Calculated properties

Q: What does optB88-vdW//rev-vdW-DF2 give for an adlayer of N* on ScSi(010) (Sc/Si termination, c < a < b) (surface cell area 1.16 nm²) (remark: not checked against measurements; the surface itself rearranges; at best metastable in rev-vdW-DF2; lies above a mixture of thinner and denser layers in rev-vdW-DF2)?
A: The ΔE_f per adsorbate at 10.3 nm^-2 vs. N2(g), mean is -1.32 eV.